Relaxed structures from a DFT study of the aqueous cleavage of the Ti-O bond of Ti(OH)3-OSi(OH)3 (a cluster model of a silicate of Ti) by HF; 3 further explicit waters

They can include metastable forms and fragments. Learned potentials proposed many of the starting structures.

An intermediate (1 F, 13 H, 10 O, 1 Si and 1 Ti atoms, singlet), relaxed in B3LYP-D4 in a continuum of water:
26
pbc="F F F"
O 1.334 2.119 -1.389
Si 1.084 0.54 -1.758
O 2.322 0.018 -2.694
O -0.227 0.324 -2.716
O 0.94 -0.298 -0.377
Ti 0.414 -1.068 1.208
O -1.619 -1.159 0.271
O -0.055 0.521 2.069
O 2.088 -1.377 1.912
F -0.446 -2.224 2.395
O 0.564 -3.014 0.02
O -0.582 2.638 0.506
O -2.259 1.128 -1.019
H 0.731 2.472 -0.69
H 3.222 0.073 -2.343
H -1.075 0.587 -2.294
H -2.314 -1.419 0.896
H -0.222 0.532 3.024
H 2.194 -1.899 2.723
H -1.941 -0.334 -0.177
H 1.267 -3.003 -0.649
H 0.728 -3.807 0.556
H -0.4 1.94 1.191
H -0.747 3.463 0.987
H -1.832 1.83 -0.469
H -3.17 1.414 -1.185

An intermediate (1 F, 13 H, 10 O, 1 Si and 1 Ti atoms, singlet), relaxed in B3LYP-D4 in a continuum of water:
26
pbc="F F F"
O 0.833 0.984 2.286
Si -0.36 -0.141 2.131
O 0.09 -1.658 2.474
O -1.544 0.349 3.149
O -0.774 -0.119 0.545
Ti -0.22 -1.741 -1.331
O -1.12 -0.081 -2.475
O 0.546 -2.68 0.15
O 0.258 -2.637 -2.631
F -1.997 -2.273 -1.075
O 1.439 -0.4 -1.437
O -0.923 2.121 -0.927
O 1.66 1.94 -0.139
H 1.137 1.257 3.164
H 0.337 -2.183 1.647
H -2.276 -0.259 3.335
H -2.045 -0.246 -2.717
H 1.138 -3.428 -0.014
H -0.965 0.754 0.117
H 0.011 2.362 -0.73
H 1.518 0.469 -0.954
H 1.798 -0.254 -2.326
H -1.461 2.92 -0.82
H -1.107 0.804 -2.032
H 1.527 1.718 0.812
H 2.497 2.424 -0.201

The products' complex (1 F, 13 H, 10 O, 1 Si and 1 Ti atoms, singlet), relaxed in B3LYP-D4 in a continuum of water:
26
pbc="F F F"
O -0.029 -0.285 3.056
Si 1.257 -1.325 2.931
O 1.582 -1.87 4.436
O 0.889 -2.582 1.964
O 2.497 -0.429 2.375
Ti 0.553 0.013 -0.978
O 0.358 2.071 -1.668
O 0.15 -1.768 -0.428
O 1.973 0.241 -0.134
F 1.059 -0.335 -2.733
O -0.672 0.836 0.623
O -1.752 -0.014 -1.815
O -1.679 2.221 -3.45
H -0.86 -0.632 3.415
H 2.222 -2.588 4.55
H 0.599 -2.345 1.03
H -0.35 2.251 -2.338
H -0.667 -2.176 -0.755
H 2.404 -0.131 1.426
H -1.984 -0.847 -2.253
H -0.495 0.477 1.528
H -1.618 0.703 0.452
H 0.248 2.734 -0.969
H -1.887 0.687 -2.491
H -1.456 2.167 -4.394
H -2.343 2.925 -3.381

The reactants' complex (1 F, 13 H, 10 O, 1 Si and 1 Ti atoms, singlet), relaxed in B3LYP-D4 in a continuum of water:
26
pbc="F F F"
O 1.43 0.955 -1.01
Si 0.554 -0.27 -1.662
O 1.683 -1.12 -2.483
O -0.595 0.247 -2.698
O -0.142 -1.144 -0.474
Ti -1.084 -1.196 1.085
O -2.745 -0.605 0.759
O -0.298 0.004 2.232
O -1.034 -2.888 1.768
F 2.361 -0.316 2.757
O -3.071 0.721 -1.605
O 0.008 2.339 0.764
O 3.437 0.25 0.672
H 0.938 1.558 -0.379
H 1.401 -1.873 -3.022
H -1.499 0.426 -2.341
H -2.96 -0.12 -0.081
H 0.633 -0.149 2.514
H -1.815 -3.408 2.016
H 2.821 -0.093 1.868
H -3.808 0.415 -2.159
H -3.23 1.671 -1.479
H 0.503 3.009 1.259
H -0.14 1.598 1.399
H 2.745 0.5 0.003
H 3.905 -0.513 0.296

The reactants' complex (1 F, 13 H, 10 O, 1 Si and 1 Ti atoms, singlet), relaxed in B3LYP-D4 in a continuum of water:
26
pbc="F F F"
O 0.743 1.661 -2.45
Si 1.54 0.335 -1.944
O 2.855 0.65 -1.031
O 2.156 -0.434 -3.254
O 0.51 -0.624 -1.099
Ti -0.646 -0.966 0.248
O 0.59 -1.476 1.54
O 2.233 0.699 1.617
O -2.208 -0.89 1.789
F -1.219 2.427 -0.973
O -1.391 -2.553 -0.228
O -0.449 1.045 1.025
O -2.177 0.087 -0.865
H -0.02 2.005 -1.896
H 2.724 0.707 -0.051
H 1.588 -0.537 -4.031
H 0.305 -1.952 2.336
H 2.827 0.895 2.357
H -2.083 -0.199 2.46
H 1.852 -0.196 1.784
H -2.1 -3.049 0.21
H -2.39 -1.713 2.273
H 0.468 1.222 1.327
H -0.691 1.741 0.342
H -3.069 0.055 -0.485
H -1.947 1.06 -1.001
